Simulation summary

Compound; Case; Functional; Remark; ⁷⁵As isotropic hfcc [MHz]; Axial hyperfine interaction parameter b for ⁷⁵As (where A∥ = a + 2b) [MHz]
gallium arsenide (GaAs); B(Ga)–Ga(As) center, charge +1, spin 1/2, about Cs symmetry, nucleus: As with 4 Ga at 2.44 to 2.47 Å, 4.04 Å from the atom with the most spin, mean of 2 alike; HSE06; "probably depends on the cell's size; the isotropic part lacks core polarization; in a test radical the isotropic part was over 25% off the all-electron value"; 41.8; 26.2